DFT results

zircon (ZrSiO4), Zr vacancy, overall spin moment 0 μB when the defect charge is 0, 1 μB when it is -1, metastable arrangement when it is -1 | HISS (remark: a lower electronic state was found; one charge is never the lowest (negative U); the carrier changes its orbital on the way; one vibration describes it poorly; such barriers missed their lab check, and real ones can be far lower) | electron capture barrier from Marcus theory (initial charge state 0): 0.12 eV | classical activation energy for hole capture at charge -1, from the CC diagram: 0.00 eV | non-radiative hole-capture barrier by Marcus theory, starting from charge state -1: 0.05 eV
HfO2 (Pca2_1), pair made of H at an interstitial site and Ti substituting for Hf, charge -2, spin 1/2, about C1 symmetry, nucleus: O with 2 Hf at 2.05 to 2.07 Å, 1 Ti at 2.08 Å and 1 H at 2.34 Å, 2.08 Å from the atom with the most spin | PBEsol on HSE06 geometries (remark: the electron may be partly the host's own) | ¹⁷O isotropic hyperfine coupling constant: 2.90 MHz | anisotropic ¹⁷O hyperfine coupling constant b (A∥ = a + 2b): -1.05 MHz | ¹⁷O quadrupolar coupling constant CQ: 1.27 MHz | ∫(ρ↑ − ρ↓) dV over the atom's Voronoi cell: -0.001 electrons
Ni cluster of 5 atoms on β-Si3N4(10-10) carrying 4.5 NH2/nm² and 4.5 NH/nm², before reaction with the surface | r2SCAN+rVV10 (remark: this method missed its lab check; an atom lies within the surface; rests on an intact structure that is metastable against reacting with the surface; the flat form isn't level) | energy difference between heaped or upright and flat-lying structures (former minus latter): -1.02 eV
H interstitial defect in amorphous Ga2O3, structure 3, 180 atoms per cell, EF = EC, μ = ½E(H2) | DD-PBE0 (remark: a learned potential made the glass; the activation energy is too high, to judge by measurements) | E_form,min + E_mig (long-range), charge +1: 1.36 eV
OH-terminated α-cristobalite SiO2(101) with 4.9 single Si-OH groups per nm², band of the Si-O stretch of O bonded to Hf and Si (mixed with the O-C stretch of CH2 bonded to C and O; one mode per cell) at the reacting site after the step O-H* + Hf(OEt)4 → O-Hf(OEt)3* + EtOH, computational cell 1.6 nm² in area | DFT-PBEsol (remark: not checked against measurements; the product may have lower forms; rough, from few k-points) | absolute IR intensity A per cell (E ∥ surface, both directions summed): 190 km/mol
bare iridium (111) substrate, band of the bend of OH bonded to two Ir (2 modes per cell) at the reacting site after the step H2O → OH* + H* (H2O dissociates at a bond to H), computational cell 1.0 nm² in area | r2SCAN+rVV10 (remark: such values missed their lab check in r2SCAN+rVV10; the product may have lower forms) | min. harmonic freq. in the band: 763 cm^-1 | highest harmonic normal-mode frequency within the band: 793 cm^-1
Ti(CH3)Cl3 + HI → TiCl3I + CH4 (gas-phase protonolysis) | transition-state theory with Eckart tunneling on PW6B95-D3(BJ)//ωB97X-D3(BJ) (remark: the same calculation in ωB97M-V missed its lab check on rates) | base-10 logarithm of the limiting high-pressure rate constant k∞ in cm³ molecule⁻¹ s⁻¹ at 100 °C: -21.9 | base-10 logarithm of the limiting high-pressure rate constant k∞ in cm³ molecule⁻¹ s⁻¹ at 200 °C: -20.2 | base-10 logarithm of the limiting high-pressure rate constant k∞ in cm³ molecule⁻¹ s⁻¹ at 300 °C: -19.0 | base-10 logarithm of the limiting high-pressure rate constant k∞ in cm³ molecule⁻¹ s⁻¹ at 400 °C: -18.2
amorphous SiOₓ with x = 1.75 (modelled as Si40O70), reaction Si-Si + NH3 → Si-NH2 + H-Si of one molecule with one Si-Si bond, mean over 3 typical bonds | r2SCAN+rVV10 (remark: barely checked against measurements; the glass is a bond-switching model; probably about 0.2 eV too low, to judge by coupled cluster on molecules; many such bonds gave no path; at some sites the search may have missed a lower form) | E(TS) − E(free molecule) − E(empty glass): 2.81 eV
3C-SiC (F-43m), Sn on C's site, charge +2, 2 unpaired electrons, no free-carrier scattering, 1e20 defects/cm³ | r2SCAN + T-matrix and Boltzmann transport (remark: this method missed its lab check on dopants that give free carriers; the defect's scattering is probably a little low; leaves out scattering by the defect's spin or reorientation; may not be converged in the phonon mesh; rough, as its electronic state depends on the k-points) | kL (T = 200 K): 189 W/m-K | kL (T = 400 K): 127 W/m-K | kL (T = 600 K): 97.6 W/m-K
amorphous phase of In-Ga-Zn-O with 1:4:1 cation stoichiometry, O atom (bonded to 2 In and 1 Ga; to 1 In and 2 Ga without the defect; 3.27 Å from the defect) at interstitial H (charge -1; as H on metal; nearest metals In at 1.8 Å, In at 3.0 Å, Ga at 3.1 Å, Ga at 3.2 Å and Ga at 3.2 Å) | DFT-r2SCAN (remark: such values missed their lab check; a learned potential made the glass; usually not the lowest form at this charge; includes a lasting rearrangement of the glass) | oxygen-17 quadrupolar coupling C_Q: 3.98 MHz | asymmetry ηQ of the quadrupole coupling tensor: 0.69
hexagonal GaN, pair made of Sc substituting for Ga and S substituting for N, charge +1, C3v symmetry, local vibrational mode: the 2nd highest of 2, mainly a stretch of Sc-S, in a phonon gap | RPBE at r2SCAN's lattice (remark: its lab check passed, but had no case like this) | vibrational frequency in the harmonic approximation: 389 cm^-1
interstitial H atom near the interface of an Al2O3 layer on Si(001), 0.5 Å into the amorphous Al2O3 from interface 1, the upper (001) face of Si against Al2O3, bonded to 1 O at charge +1, bonded to 1 Al at charge -1, Fermi level at the VBM of Si, against H2 molecules | DFT-r2SCAN (remark: one site in one model; its rebonding leaves an atom further out short of a bond; not checked against measurements) | ΔHf (q = 0): 0.60 eV
reaction HfCp2NCl* + H* → HfCp2N* + HCl* on Hf/N-terminated HfN(100) | harmonic transition-state theory on r2SCAN+rVV10//rev-vdW-DF2 (remark: the same calculation in rev-vdW-DF2 missed its lab check on barriers; a much lower path may exist; only an estimate, as no saddle converged; a reactant or product has no intact minimum) | log10 of the forward rate constant in s⁻¹ at 200 °C, per site at unit coverages: -25.5 | log10 of the forward rate constant in s⁻¹ at 300 °C, per site at unit coverages: -18.7 | log10 of the forward rate constant in s⁻¹ at 400 °C, per site at unit coverages: -13.9
wurtzite AlN, As substituting for Al, net magnetization 1 μB (q = -1), 0 μB (q = -2) | HISS + one-dimensional multiphonon theory with HSE06 coupling (remark: one charge is never the lowest (negative U); such values missed their lab check badly, and real capture can be far faster) | direct MPE electron capture cross section at 300 K (initial charge -1): 1.2e-18 cm²
rutile SnO2, pair made of N substituting for O and F substituting for O, charge +1, spin 1/2, about C2v symmetry, nucleus: Sn with 5 O at 2.03 to 2.07 Å and 1 N at 2.15 Å, 2.15 Å from the atom with the most spin | PBEsol on HSE06 geometries (remark: the isotropic part lacks core polarization) | isotropic component of the tin-119 hyperfine tensor: 238 MHz | ¹¹⁹Sn dipolar hyperfine coupling T (A∥ = a_iso + 2T): 6.54 MHz
dissociation of adsorbed (CH3)3CNH2 into adsorbed CH3C(CH2)(CH3)NH2 and H on CH2CHCH2-precovered Rh(111) (3.0 CH2CHCH2 per nm²), slab area 1.01 × 10⁻¹⁴ cm² per cell | RPBE//rev-vdW-DF2 (remark: any barrier to entering the layer is left out) | saddle-point energy with respect to the gaseous reactant: 2.40 eV
TiSi (Pnma), Br at an interstitial site, alternative low-energy site, Br kicks out a host Si atom and occupies its site, coordinated by 5 Ti and 2 Si, 0.59 Å from the nearest ideal Si position, with host Si displaced off-lattice | DFT-r2SCAN | partial charge on bromine from Bader analysis: -0.90 e | QTAIM atomic basin volume of Br: 19.6 Å3
a-In-Ga-O (cation ratio In:Ga = 2:1), In atom (bonded to 5 O at 2.10 to 2.17 Å), pristine, quenched model 7 | LAK on r2SCAN geometries (remark: such values missed their lab check, which had only other elements; a learned potential made the glass) | ¹¹⁵In quadrupolar coupling constant C_Q: 219 MHz
F-covered monoclinic ZrO2(-111), 18.0 F atoms/nm², reaction Zr(dmae)2* + F* + Hdmae(g) → Zr(dmae)3* + HF(g) (dmae = 2-dimethylaminoethoxide) at a top Zr atom (originally bonded to 6 F; already out on the surface, 6.4 Å from its lattice site), reconstructed surface, 1.33 nm² cell | rev-vdW-DF2//r2SCAN+rVV10 (remark: not checked against measurements; crowded by its periodic images; includes a rearrangement of the surface; the surface has many rebuilt forms, and lower ones may exist; the surface is metastable, as it has a lower form) | energy change on ligand uptake: 0.17 eV
TaB2 (P6/mmm), Zr diffusion via vacancies, substitutional on the Ta site, paired with V_Ta | optB86b-vdW on r2SCAN geometries (remark: not checked against measurements; activation energies built on it missed their lab check) | activation energy for migration within the (001) plane: 6.24 eV | upper-bound activation energy for migration in three dimensions: 9.18 eV | energy of the highest solute–vacancy exchange transition state above the lowest-energy solute–vacancy pair: 6.24 eV
amorphous phase of In-Ga-Zn-O with 5:1:6 cation stoichiometry, O atom (of a hydroxyl; neighbours In at 2.26 Å (which has 6 O), In at 2.37 Å (6 O), In at 2.39 Å (5 O); H at 0.973 Å; 0.97 Å from the defect) at interstitial H (charge -1; as a hydroxyl; nearest metals Zn at 2.6 Å, In at 2.7 Å, Ga at 2.8 Å, In at 2.9 Å and In at 2.9 Å) | DFT-r2SCAN (remark: such values missed their lab check; a learned potential made the glass; it may ionize in a larger cell; metals trap two of the electrons, and in HSE06 such forms are almost never as stable as charge +1) | oxygen-17 quadrupolar coupling C_Q: -5.51 MHz | asymmetry ηQ of the quadrupole coupling tensor: 0.40
Si(001)–Si4O5N2 interface, added O atom (bonded to 2 Si at 1.63 Å with an angle of 148°; 0.6 Å into the Si from the interface) at a regular Si-Si bond with added O (charge 0; 0.9 Å into the Si from the interface) in a stack | r2SCAN ΔSCF on HSE06 geometries (remark: atoms' shifts narrowly missed their lab check; one small model of the interface; includes this model's interface dipole) | O 1s BE shift (reference: mean peak position inside the amorphous Si4O5N2, defect absent): -1.11 eV
diffusion of the O interstitial or interstitialcy along the (10-13) twin boundary in WC-type TaN | RPBE (remark: not checked against measurements) | migration barrier along [1-210]: 1.86 eV | migration barrier along [30-3-2]: 4.34 eV | excess migration barrier over bulk for the easiest direction: -1.90 eV | migration barrier in the easiest direction minus the bulk's, plus the segregation energy: -4.99 eV
α-Al2O3 (R-3c), C on Al's site next to Mg on Al's site, charge -1, spin 1/2, about C1 symmetry, nucleus: Al with 6 O at 1.83 to 2.08 Å, 3.14 Å from the atom with the most spin | r2SCAN on HSE06 geometries (remark: the isotropic part lacks core polarization) | isotropic hyperfine parameter a for ²⁷Al: 15.4 MHz | b(²⁷Al) = (A∥ − A_iso)/2: 1.46 MHz